KTl2MnBr6 [P-1] / r2SCAN+U+rVV10 / energy above hull: 94 meV/atom / density: 5.01 g/cm³ / formation energy with spin-orbit coupling: -1.068 eV/atom
NiYLa [P2_1/m, #11] / r²SCAN / reflectance (450 nm): 50 % / reflectance (550 nm): 53 % / reflectance (633 nm): 54 % / reflectance (650 nm): 54 %